Task: estimate the DFT-PBEsol result for Mg4Ga2AsPN8 (Pm).
Answer: bulk modulus 156 GPa